{"formula": "Ni₇Sn", "sg": "Fm-3m", "case": "Pt_Ni (next to 12 Ni), 1-in-28 replacement", "xc": "LDA (VWN)", "DOS within ~0.4 eV of E_F [states/eV per atom]": 1.458, "spin polarization near E_F [%]": -22.82, "maximum spin magnetic moment on a single atom [Bohr magnetons]": 0.440}
{"formula": "(10-10)-oriented HfP₂Sc surface", "sg": "R-3m", "case": "4.2 Å slab", "xc": "r2SCAN", "WF [eV]": 3.96}
{"formula": "(110)-oriented monoclinic wolframite scandium niobate surface", "case": "3.7 Å slab", "xc": "PBEsol", "ionization potential [eV]": 7.00}
{"formula": "Al₃CuGe₂Zr₃", "sg": "P-62m", "case": "Ga_Ge, 1-in-6 replacement", "xc": "vdW-DF3-opt2", "remark": "doubtful: it includes the strain energy of another functional's geometry", "substitution energy E_sub [eV]": 0.18}